gaseous C2F3Cl, name: chlorotrifluoroethylene | G0W0@ωB97X-D3(BJ)//ωB97X-D3(BJ) (remark: not checked against measurements) | ionisation energy of occupied level 10, counted from the highest, degenerate levels grouped: 20.2 eV | ionisation energy of occupied level 11, counted from the highest, degenerate levels grouped: 20.6 eV | ionisation energy of occupied level 12, counted from the highest, degenerate levels grouped: 22.0 eV | ionisation energy of occupied level 13, counted from the highest, degenerate levels grouped: 25.4 eV | ionisation energy of occupied level 14, counted from the highest, degenerate levels grouped: 28.0 eV | ionisation energy of occupied level 15, counted from the highest, degenerate levels grouped: 39.1 eV
HfZrO4 in Pc, W on Hf's site next to interstitial H, net spin 2 μB at charge -1 and 1 μB at charge -2, in a metastable form at charge -1 | r²SCAN (remark: such values missed their lab check) | E(q = -1, Req of q = -2) − E(q = -1, Req of q = -1): 1.11 eV | mean number of phonons emitted (Huang–Rhys factor) on relaxing in charge state -1 from the charge -2 geometry: 44 | ħΩ (charge -1, -1/-2 configuration coordinate): 20 meV | E(q = -2, Req of q = -1) − E(q = -2, Req of q = -2): 1.04 eV | mean number of phonons emitted (Huang–Rhys factor) on relaxing in charge state -2 from the charge -1 geometry: 36 | ħΩ (charge -2, -1/-2 configuration coordinate): 23 meV